DD-RSH-CAM predicts that interstitial Au in rutile GeO2 [P42/mnm] has a shortest Au–O separation, defect charge +5 of 1.89 Å, a shortest Au–O separation, defect charge +4 of 1.88 Å, a shortest Au–O separation, defect charge +3 of 1.87 Å, a shortest Au–O separation, defect charge +2 of 1.92 Å and a shortest Au–O separation, defect charge +1 of 1.96 Å.